Computed values

Calculations on rocksalt-structured MgO ((111) film clamped to the lattice of NbN, space group R-3m, pseudocubic axes a ≤ b ≤ c) with r2SCAN+rVV10 (remark: not checked against measurements) yield a unit cell parameter a of 4.309 Å, a unit-cell dimension b of 4.309 Å, a lattice constant c of 4.309 Å, a V/Z of 19.94 Å³ and a maximum deviation from 90° of the angles between lattice vectors of 2.6 deg. With DFT-r2SCAN, we obtain for an O atom (bonded to 1 In, 1 Ga and 1 Zn; 2.18 Å from the defect) at interstitial H (charge +1; as a hydroxyl; nearest metals Zn at 2.5 Å, Zn at 2.5 Å, Zn at 2.5 Å, In at 2.6 Å and Zn at 3.1 Å) in amorphous 1:3:6 indium-gallium-zinc oxide (remark: such values missed their lab check; a learned potential made the glass) a ¹⁷O quadrupolar coupling constant C_Q of 5.49 MHz and an asymmetry parameter η of the electric field gradient tensor of 0.14. With DFT-HSE06, we obtain for oxygen vacancy near the Al2O3/Si(001) interface (2.8 Å into the amorphous Al2O3 from interface 1, the upper (001) face of Si against Al2O3, at a site bonded to 3 Al, Fermi level at the VBM of Si, against O2 molecules) (remark: one site in one model; a nearby site is lower; a lower state of another sort isn't counted; a lower structure may be missing; not checked against measurements) a formation energy of the defect with charge q = +2 of 4.82 eV. Calculations on Mg at the Σ3 (112)[1-10] coherent twin boundary in bcc Mo (substituting for Mo, 8.22 solute atoms per nm²) with LAK + Landauer transport (remark: the same calculation in r2SCAN missed its lab check on pure metals' clean boundaries; the solute hardly binds there; the solute's site lies off the boundary plane; the solute changed the boundary's structure; may not be converged) yield an additional specific resistance due to the solute of 0.405 fΩ m², a resistance-area product of 1.08 fΩ m², a R̄ of 55.5 % and an area-normalized Landauer conductance of 0.5132 ×10¹⁵ S/m². Calculations on the aqueous equilibrium [MoO2(OH)2(H2O)] + H4SiO4 ⇌ [MoO2(H3SiO4)(OH)(H2O)2] (ligand, in any protonation state: silicate) with DLPNO-CCSD(T)/CBS//B3LYP-D4 plus ωB97M-V/SMD solvation with no outer waters (remark: not checked against measurements, and ωB97M-V/SMD's mean absolute error on binding constants is 8.1 log units) yield a logarithm of the equilibrium constant (log_10 K) at 25 °C of 0.5. With ωB97M-V//ωB97X-D3(BJ), we obtain for the gas-phase ion-pair formation e⁻ + SiCl → Si⁺ + Cl⁻ + e⁻ (remark: not checked against measurements) a thermochemical onset at 0 K of 8.78 eV. Calculations on polar orthorhombic (Pca21) ZrO2 with Ge on 6.25% of the cation sites, with the dopants filling adjacent cation planes in turn, normal to the polar phase's c axis (stress-free, Zr30Ge2O64 cell, single domain, axis 1 the long one and 3 along the polarization as counted from fluorite) with DFT-PBEsol (remark: not checked against measurements) yield an effective d33,f of a film clamped by its substrate, along c of -4.47 pm/V. Calculations on CCHCC* → CHC* + C2* on Al/Ir-terminated IrAl(110) with harmonic transition-state theory on optB88-vdW//rev-vdW-DF2 (remark: the same calculation in rev-vdW-DF2 missed its lab check on barriers) yield a log10(kf/s⁻¹) at 200 °C of 1.0, a log10(kf/s⁻¹) at 300 °C of 3.0, a log10(kf/s⁻¹) at 400 °C of 4.5 and a log10(k_rev/s⁻¹) at 300 °C, per site at unit coverages of 1.7. With scalar-relativistic MP2, we obtain for an isolated pair of neutral Mn and Nb atoms (lowest electronic state found, relative to the separate atoms) (remark: not checked against measurements; less sure, as one determinant describes the pair poorly; far from CCSD(T), as second order isn't enough) an interaction energy at a separation of 1.2 Å of 23.57 eV, an interaction energy at a separation of 1.3 Å of 7.421 eV, an interaction energy at a separation of 1.4 Å of -2.795 eV, an interaction energy at a separation of 1.5 Å of -8.593 eV and an interaction energy at a separation of 1.6 Å of -8.521 eV. Calculations on AlMe3 adsorbed on amorphous Al2O3 with 7.2 OH per nm² (coverage 0.90 per nm², intact) with RPBE-D3//r2SCAN+rVV10 (remark: not checked against measurements; one small patch, and a learned potential made the glass; counts from the monomer, though the vapour can be largely dimers; the surface is metastable, as it has a lower form; at best metastable, as a reacted form is lower in r2SCAN+rVV10; a bond of the surface opens) yield a binding energy to the surface (negative if bound) of -1.59 eV. With harmonic transition-state theory on r2SCAN+rVV10//rev-vdW-DF2, we obtain for the reaction Ru(Me-amd)(CO)2* → Ru(Me-amd)(CO)* + CO* on Ru(10-11) (Me-amd: N,N'-dimethylacetamidinate) (remark: the same calculation in rev-vdW-DF2 missed its lab check on barriers; close to its periodic image, so may depend on the cell's size) a log10(k_rev/s⁻¹) at 300 °C, per site at unit coverages of 7.3. With DFT-r2SCAN, we obtain for an O atom (bonded to 2 Ga and 2 Zn; to 1 Ga and 2 Zn without the defect; 3.93 Å from the defect) at interstitial H (charge +1; as a hydroxyl; nearest metals Ga at 2.3 Å, Ga at 2.3 Å, Zn at 2.7 Å, In at 2.8 Å and Zn at 3.0 Å) in amorphous In-Ga-Zn oxide (In:Ga:Zn = 2:1:2) (remark: not checked against measurements; a learned potential made the glass; without the cell's charged background, about 0.2 eV higher per unit of positive charge; with the core hole its sign may differ) an initial-state ΔBE(O 1s) vs. the O mean in the defect-free film of 0.56 eV and an initial-state O 1s core-level shift (CLS) from the same atom's binding energy in the pristine structure of 0.88 eV. With harmonic transition-state theory on r2SCAN+rVV10//rev-vdW-DF2, we obtain for the conversion of adsorbed Ta(CH3)3Cl2 and adsorbed Al(CH3)3 into adsorbed Al(CH3)3Cl and adsorbed Ta(CH3)3Cl on Al-terminated Al3Ta(110) (remark: the same calculation in rev-vdW-DF2 missed its lab check on barriers; an adsorbed state has a lower form, perhaps behind a barrier; DFT didn't follow the whole path) a log10(kf/s⁻¹) at 200 °C, per site at unit coverages of 7.5, a log10(kf/s⁻¹) at 300 °C, per site at unit coverages of 8.2 and a log10(kf/s⁻¹) at 400 °C, per site at unit coverages of 8.7. With RPBE//r2SCAN+rVV10, we obtain for the ligand transfer Cl* + CH3COOH → CH3COO* + HCl, which hands CH3COO to a top Hf atom (originally bonded to 4 O and 3 Cl) on chlorinated monoclinic HfO2(-111), with 9.2 Cl per nm² (1.31 nm² cell) (remark: not checked against measurements; a far lower form of the product probably exists; includes the strain of a crowded layer) a ΔE_rxn (separated reactants → adsorbed products, before desorption) of 0.55 eV. With DFT-HSE06, we obtain for hexagonal Hf5 Ir3 (P63/mcm) (r2SCAN structure) an areal ballistic conductance for transport normal to the (0001) plane of 0.445 ×10¹⁵ S/m², an areal ballistic conductance for transport normal to the (10-10) plane of 0.246 ×10¹⁵ S/m², an areal ballistic conductance for transport normal to the (11-20) plane of 0.247 ×10¹⁵ S/m² and an areal ballistic conductance for transport normal to the (10-11) plane of 0.390 ×10¹⁵ S/m². Calculations on the band of the Si-H stretch of SiH bonded to Ge and two Si (one mode per cell) at the reacting site before the step SiH4(g) → SiH3* + H* (at two bonded surface atoms (bare Ge and bare Ge)) on (110)-oriented silicon with hydrogen surface termination outside the reaction site (1.3 nm² cell) with DFT-PBEsol (remark: not checked against measurements) yield a surface-normal component of the infrared intensity per cell of 8.6 km/mol.